Simulation summary

Task: estimate the PBEsol ΔSCF on r2SCAN+rVV10 geometries result for an F atom (bonded to Ga) of intact adsorbed GaF3 on α-cristobalite SiO2 (101) with silanol number αOH = 4.9 nm⁻² (single silanols) (coverage 0.61 per nm²) (remark: not checked against measurements).
Answer: core-level F 1s binding-energy shift (relative to F bonded to Ga in gaseous GaF3) -1.91 eV

Q: What does RPBE ΔSCF on r2SCAN+rVV10 geometries give for an F atom (bonded to C; one of 6 alike) of intact adsorbed hexafluorobutadiene on clean (010) face of orthorhombic NiSi (Pnma, shortest axis b) (coverage 0.89 per nm²) (remark: not checked against measurements; the thin slab distorts; the surface is metastable, as it has a lower form; at best metastable, as a reacted form is lower)?
A: The core-level F 1s binding-energy shift (relative to F bonded to C in gaseous C4F6, 1.31 Å from its heavy neighbour, after adding the adsorbate-free surface's work function) is -3.91 eV.

Q: What does PBEsol ΔSCF on r2SCAN+rVV10 geometries give for an F atom (bonded to Cl; one of 2 alike) of intact adsorbed ClF3 on amorphous Al2O3 with 7.2 OH groups/nm² (coverage 0.90 per nm²) (remark: not checked against measurements; one small patch, and a learned potential made the glass; the surface is metastable, as it has a lower form; at best metastable, as a reacted form is lower; less sure, as electrons probably drifted into a level that the hole pulls down)?
A: The core-level F 1s binding-energy shift (relative to F bonded to Cl in gaseous ClF3, 1.71 Å from its heavy neighbour) is -1.78 eV.

Task: estimate the RPBE ΔSCF on r2SCAN+rVV10 geometries result for an F atom (in F4W; bonded to W; one of 4 alike) of the adsorbed product of the step WF5* → WF4* + F* (earlier: WF6 dissociates at its bond to F) on bare (111)-oriented iridium surface (coverage 0.98 per nm²) (remark: not checked against measurements; the product may have lower forms).
Answer: core-level F 1s binding-energy shift (relative to F bonded to W in gaseous WF6, after adding the adsorbate-free surface's work function) -3.58 eV